Co1 Ni1 Pt2 (P2/m, #10) by LDA → ΔH$_f$ 0.00 eV per atom
ScInN2 (P3m1) by LDA → ΔH$_f$ -1.27 eV per atom
As2 Ga1 In4 P3 (R3m, #160) by N12 → ΔH$_f$ -0.18 eV per atom
Cl3 Cs2 Rb1 (P$\bar{3}$m1, #164) by LDA → ΔH$_f$ -2.34 eV per atom
SrCaMgS3 (C2/c) by r²SCAN+SOC → ΔH$_f$ -2.14 eV per atom
Cs2 I6 Li1 Y1 (Fm$\bar{3}$m, #225) by LDA → ΔH$_f$ -1.79 eV per atom
Al1 As1 Ga1 In1 P2 (C222$_1$, #20) by LDA → ΔH$_f$ -0.37 eV per atom
Cd3Zn2Se2Te3 (R3m) by AM05 → ΔH$_f$ -0.41 eV per atom
Al5As2Bi3 (R3m) by PET-OMat-S (machine-learned potential) → ΔH$_f$ -0.06 eV per atom
Al1 In2 Lu1 S6 (R3, #146) by PBEsol → ΔH$_f$ -1.05 eV per atom
As3 Br1 Zn2 (C2/c, #15) by LDA → ΔH$_f$ -0.36 eV per atom
MgCd3SeTe3 (Amm2) by optPBE-vdW → ΔH$_f$ -0.60 eV per atom
PdNiGe (P4/nmm) by r²SCAN → ΔH$_f$ -0.44 eV per atom
Al1 Ba1 Cu2 (R$\bar{3}$m, #166) by AM05 → ΔH$_f$ -0.16 eV per atom
LaWN$_3$ (lanthanum tungsten nitride) (P2$_1$/m, #11) by HSE06 (remark: doubtful: it includes the strain energy of another functional's geometry) → ΔH$_f$ -1.02 eV per atom
ZnTeO4 (P2/c) by HSE06 → ΔH$_f$ -1.12 eV per atom
Al2 B4 P1 Sb5 (P3m1, #156) by r²SCAN+SOC → ΔH$_f$ 0.17 eV per atom
As1 Mn3 Rh1 (P$\bar{4}$m2, #115) by PBEsol → ΔH$_f$ 0.44 eV per atom
Ga4SnAs2Se (I-42m) by r²SCAN → ΔH$_f$ -0.35 eV per atom
PdNi2Zn (P4/mmm) by r²SCAN → ΔH$_f$ -0.16 eV per atom
I2 Li1 Tl1 (Cmcm, #63) by HSE06 → ΔH$_f$ -1.09 eV per atom
Cu1 In1 Ni1 (Amm2, #38) by PBEsol → ΔH$_f$ -0.02 eV per atom
Al3 Cu2 Pt1 Zr3 (P$\bar{6}$2m, #189) by PBEsol → ΔH$_f$ -0.67 eV per atom
Cd1 Hf1 Pd6 (P4/mmm, #123) by PBEsol → ΔH$_f$ -0.60 eV per atom
H2 Hf1 Se1 (R$\bar{3}$m, #166) by r²SCAN+D3(BJ) → ΔH$_f$ -0.87 eV per atom
Cl2 K4 O1 (I4/mmm, #139) by SevenNet-l3i5 (machine-learned potential) → ΔH$_f$ -1.60 eV per atom
La1 N2 O1 Ta1 (Pmc2$_1$, #26) by r²SCAN → ΔH$_f$ -2.24 eV per atom
CaSc$_2$O$_4$ (calcium scandate) (Fd$\bar{3}$m, #227) by LDA (remark: doubtful: it includes the strain energy of another functional's geometry) → ΔH$_f$ -3.76 eV per atom
Ba2 Ge1 O6 Zr1 (P4/mmm, #123) by HSE06 → ΔH$_f$ -2.84 eV per atom
As6 Ba1 Ca3 Sr2 (R32, #155) by PET-MAD-S 1.6+D3(BJ) (machine-learned potential) → ΔH$_f$ -1.31 eV per atom
B4 N3 P1 (Cm, #8) by PET-MAD-S 1.6 (machine-learned potential) → ΔH$_f$ -0.68 eV per atom
N1 Sn1 Y1 Zn2 (P4/mmm, #123) by vdW-DF3-opt1 (remark: doubtful: it includes the strain energy of another functional's geometry) → ΔH$_f$ -0.40 eV per atom